Simulation summary

Crystal; Case; Method; Remark; Removal energy (at the easiest site found, with any ligands taken from the surface) [eV]
H-terminated Si(111) surface, one H atop each top Si atom, after Cl substitution of 7.8 H nm⁻²; removal of one surface atom as SiCl(g), cell area 1.15 nm²; r2SCAN+rVV10; "not checked against measurements; an upper bound"; 6.27